First-principles data

When the (102) surface of BaYFe$_{2}$O$_{5}$ (space group #123) (terminated by a half layer of O, with O and O beneath, from the bulk band edges) is calculated with r2SCAN+U, the ionization potential (IP) is 4.1 eV.